With rSCAN, we obtain for MgAl (Pm-3m) a computed energy gap of 0.00 eV. As measured, MgAl (phase not stated) has a band gap of 0 eV (metallic, no gap).
Calculations on Hg2Cd4SeTe5 (P3m1) with PET-OMat-S (machine-learned potential) yield a shear modulus (VRH average) of 13.65 GPa, a Young's modulus E in the Hill approximation of 36.20 GPa, a second-order elastic constant C11 of 56.69 GPa, a second-order elastic constant C12 of 25.33 GPa, a second-order elastic constant C13 of 21.72 GPa and a second-order elastic constant C33 of 61.37 GPa.
Calculations on ordered WSnS0.5Se3.5 (P3m1) with rVV10 yield a computed energy gap of 0.00 eV.
Calculations on NbPtSi (P6_3mc) with DFT (PBEsol) yield a min. optical phonon freq. at Γ (imag. as negative) of 100.5 cm^-1, a basal-plane ρ_e-ph at 300 K of 78.31 μΩ-cm, a ρ_c (phonon-limited, 300 K) of 96.32 μΩ-cm and an electron-phonon coupling strength λ of 0.858.